According to rev-vdW-DF2, the band of the N-C stretch of CH2 bonded to C and N (mixed with the C-C stretch of CH3 bonded to C; the lower in wavenumber of 2 such; one mode per cell) at the reacting site after the step Ge-H* + Hf(NEtMe)4 → Ge-NEtMe* + HfH(NEtMe)3 on Ge(100)-(2×1), with one H on each dimer atom (1.3 nm² cell) (remark: the product may have lower forms) has a band position (harmonic approximation) of 860 1/cm.

At the rev-vdW-DF2 level, the band of the O-H stretch of hydrogen-bonded OH bonded to two Al (mixed with the O-H stretch of weakly hydrogen-bonded OH bonded to two Al; one mode per cell) at the reacting site after the step O-H* + SiH2Cl2 → O-SiH2Cl* + HCl on hydroxylated α-Al2O3(0001) with a bridging OH density of 15.3 nm⁻² (1.4 nm² per periodic cell) (remark: such values missed their lab check in r2SCAN+rVV10; the product may have lower forms) shows a band position (harmonic approximation) of 3649 1/cm.

According to rev-vdW-DF2, the band of the bend of OH bonded to Si (mixed with the Si-O stretch of OH bonded to Si; motion of the slab's own bonds; the lower in wavenumber of 2 such; 3 modes per cell) at the reacting site after the step Zn-O-H* + HfCl4 → Zn-O-HfCl3* + HCl (earlier: ZnMe2 binds at O-H and loses Me as CH4, then H2O replaces the grafted group's Me with OH, releasing CH4) on (101) surface of α-cristobalite SiO2 with 4.9 Q³ silanols/nm² (1.6 nm² per periodic cell) (remark: such values missed their lab check in r2SCAN+rVV10; the product may have lower forms) has an intensity-weighted harmonic frequency ΣI_iω_i/ΣI_i of 887 1/cm.

At the PBEsol level, the band of the rock of CH3 bonded to Si (mixed with the antisymmetric Si-C stretch of CH3 bonded to Si; the 3rd highest in wavenumber of 4 such; 2 modes per cell) at the reacting site after the step SiMe3(NMe2) → SiMe3* + NMe2* on InP(110) (bare) (1.5 nm² per periodic cell) (remark: the product may have lower forms) shows an intensity-weighted harmonic frequency ΣI_iω_i/ΣI_i of 732 1/cm.

At the PBEsol level, the band of the symmetric N-H stretch of NH2 bonded to Si (one mode per cell) at the reacting site after the step N-H* + HfCl4 → N-HfCl3* + HCl on β-Si3N4(0001) covered with NH2 (6.0 nm⁻²) and NH (6.0 nm⁻²) (1.5 nm² per periodic cell) (remark: such values missed their lab check in r2SCAN+rVV10; the product may have lower forms) shows a band position (harmonic approximation) of 3453 1/cm.

According to PBEsol at r²SCAN's lattice, the Be_Si defect in 4H-SiC (4H polytype, charge -2, C3v symmetry, local vibrational mode: the 2nd highest of 3, mostly of atoms other than the defect's Be, in a phonon gap) (remark: its lab check passed, but had no case like this) has a harmonic wavenumber ν̃ of 660 1/cm.

According to r²SCAN+rVV10, the band of the skeletal bend at C bonded to Mo and O (mixed with the skeletal bend at Mo bonded to five C and O; the 3rd highest in wavenumber of 4 such; one mode per cell) at the reacting site after the step Mo(CO)6 → Mo(CO)5* + CO on hydroxylated monoclinic HfO2(-111), with 2.3 terminal OH and 2.3 bridging OH per nm² (1.3 nm² cell) (remark: such values missed their lab check in r2SCAN+rVV10; the product may have lower forms) has a band position (harmonic approximation) of 393 1/cm and a harmonic frequency with H replaced by D of 391 1/cm.

At the PBEsol at r²SCAN's lattice level, Si on Ge's site next to a vacancy of O in rutile GeO2 (P42/mnm) (charge +2, C2v symmetry, local vibrational mode: the only one, mainly a stretch of O-Si) (remark: its lab check passed, but had no case like this) shows a harmonic wavenumber ν̃ of 930 1/cm.

At the RPBE at r²SCAN's lattice level, the Ge_C–O_C center in C (Fd-3m) (charge -2, Cs symmetry, local vibrational mode: the only one found about its light atoms, mainly a stretch of C-O) shows a harmonic wavenumber ν̃ of 1646 1/cm.

According to r²SCAN, the Al_Ga–Be_i center in GaN (charge +2, Cs symmetry, local vibrational mode: the 3rd highest of 10 found about its light atoms) (remark: further local modes may be missing) has a harmonic wavenumber ν̃ of 788 1/cm and a harmonic wavenumber after ¹⁴N → ¹⁵N isotope substitution at an N site 1.83 Å from the defect Al atom of 778 1/cm.

At the r²SCAN+rVV10 level, the band of the rock of CH3 bonded to C (mixed with the rock of CH2 bonded to C and N; the higher in wavenumber of 2 such; one mode per cell) at the reacting site before the step O-SiH2(NEt2)* + H2O → O-SiH2(OH)* + HNEt2 (earlier: SiH2(NEt2)2 binds at O-H and loses NEt2 as HNEt2) on amorphous InGaZnO4 with 6.9 OH/nm² (1.2 nm² per periodic cell) (remark: such values missed their lab check in r2SCAN+rVV10; one small patch, and a learned potential made the glass) shows a band position (harmonic approximation) of 1131 1/cm.

According to r²SCAN, Si on Al's site next to interstitial N in wurtzite AlN (P63mc) (charge +1, Cs symmetry, local vibrational mode: the 2nd highest of 2, mostly of atoms other than the defect's N and Si, in a phonon gap) (remark: its lab check passed, but had no case like this) has a harmonic wavenumber ν̃ of 605 1/cm and a wavenumber ν̃ in the harmonic approximation (Si-30 replacing Si-28 on the defect's Si site) of 605 1/cm.